{"compound": "Cs₂NaSbO₄", "space_group": "I4̄", "system": "at 0.5 gigapascals", "method": "HSE06", "relative volume variation [%]": -1.756}
{"compound": "alpha-CTa₂", "space_group": "P3̄m1", "system": "at 2.5 gigapascals", "method": "r²SCAN", "relative volume variation [%]": -0.888}
{"compound": "NiCo6Ag", "space_group": "P4/mmm", "system": "at 6 GPa", "method": "r²SCAN", "relative volume variation [%]": -3.153}
{"compound": "ScNiBi2", "space_group": "P4/nmm", "system": "at 2 GPa", "method": "r²SCAN", "relative volume variation [%]": -2.543}
{"compound": "Ga2B3N3P2", "space_group": "I-4m2", "system": "at 9 GPa", "method": "PBEsol", "relative volume variation [%]": -4.404}
{"compound": "MgMnSe₂", "space_group": "P4̄m2", "system": "at 1.5 gigapascals", "method": "PBEsol", "relative volume variation [%]": -2.671}
{"compound": "Mo₂Al₃", "space_group": "I4/mmm", "system": "at 4.5 gigapascals", "method": "r²SCAN", "relative volume variation [%]": -2.735}
{"compound": "La₃TiAl₂O₉", "space_group": "P3̄m1", "system": "at 6 gigapascals", "method": "r²SCAN", "relative volume variation [%]": -2.678}
{"compound": "Ti₂TaC", "space_group": "P6₃/mmc", "system": "at 10 gigapascals", "method": "r²SCAN", "relative volume variation [%]": -5.053}
{"compound": "BaCaRu2O6", "space_group": "Pmn21", "system": "at 7.5 GPa", "method": "r²SCAN", "relative volume variation [%]": -3.631}
{"compound": "Sn₂PtS₃Se₃", "space_group": "P3m1", "system": "at 1.5 gigapascals", "method": "HSE06+D3", "relative volume variation [%]": -5.471}
{"compound": "Ba2Cu2BiAs", "space_group": "P-6m2", "system": "at 1 GPa", "method": "r²SCAN", "relative volume variation [%]": -1.956}
{"compound": "Ta₇Co₆", "space_group": "R3̄m", "system": "at 1.5 gigapascals", "method": "r²SCAN", "relative volume variation [%]": -0.604}
{"compound": "ZnTe", "space_group": "P6422", "system": "at 2 GPa", "method": "HSE06", "relative volume variation [%]": -3.450}
{"compound": "Pd₂Se₃", "space_group": "R3̄m", "system": "at 2 gigapascals", "method": "r²SCAN+rVV10", "relative volume variation [%]": -2.260}
{"compound": "Co₂PdGeSi₂", "space_group": "P4/mmm", "system": "at 12 gigapascals", "method": "r²SCAN", "relative volume variation [%]": -5.625}
{"compound": "Sc₅GaTe₄", "space_group": "I4/m", "system": "at 0.5 gigapascals", "method": "r²SCAN", "relative volume variation [%]": -0.786}
{"compound": "HfAu2", "space_group": "I4/mmm", "system": "at 9 GPa", "method": "r²SCAN", "relative volume variation [%]": -4.587}
{"compound": "SnS2", "space_group": "R-3m", "system": "at 3 GPa", "method": "r²SCAN+D3(BJ)", "relative volume variation [%]": -7.492}
{"compound": "B₂Al₅P₇", "space_group": "R3m", "system": "at 2 gigapascals", "method": "r²SCAN", "relative volume variation [%]": -1.930}
{"compound": "ScZrTaO₆", "space_group": "P4₂nm", "system": "at 10 gigapascals", "method": "r²SCAN", "relative volume variation [%]": -4.207}
{"compound": "RuCoNi₂Si₈", "space_group": "R3̄m", "system": "at 9 gigapascals", "method": "r²SCAN", "relative volume variation [%]": -4.334}
{"compound": "Fe₄Pt₆CoNi", "space_group": "P4/mmm", "system": "at 2 gigapascals", "method": "PBEsol", "relative volume variation [%]": -0.593}
{"compound": "Y₂W", "space_group": "I4/mmm", "system": "at 4 gigapascals", "method": "r²SCAN", "relative volume variation [%]": -6.508}
{"compound": "MnS", "space_group": "P42/mnm", "system": "at 7.5 GPa", "method": "PBEsol", "relative volume variation [%]": -14.45}
{"compound": "CS₁₄", "space_group": "R3̄m", "system": "at 1 gigapascals", "method": "HSE06+D3", "relative volume variation [%]": -10.90}
{"compound": "Ir₈Ni", "space_group": "I4/mmm", "system": "at 5 gigapascals", "method": "r²SCAN", "relative volume variation [%]": -1.347}
{"compound": "AuAlTi₂O₆", "space_group": "P4/mmm", "system": "at 6 gigapascals", "method": "r²SCAN", "relative volume variation [%]": -2.893}
{"compound": "Ga₃AsTe₃", "space_group": "R3m", "system": "at 3 gigapascals", "method": "PBEsol", "relative volume variation [%]": -9.520}
{"compound": "C₆H₄ClNO", "space_group": "P2₁", "system": "at 0.5 gigapascals", "method": "r²SCAN+D3(BJ)", "remark": "doubtful", "relative volume variation [%]": -7.010}
{"compound": "Lu₂NBi", "space_group": "P4/nmm", "system": "at 4 gigapascals", "method": "r²SCAN", "relative volume variation [%]": -4.441}
{"compound": "Ga₅Al₃Se₅S₃", "space_group": "P3m1", "system": "at 6 gigapascals", "method": "r²SCAN+D3(BJ)", "relative volume variation [%]": -11.46}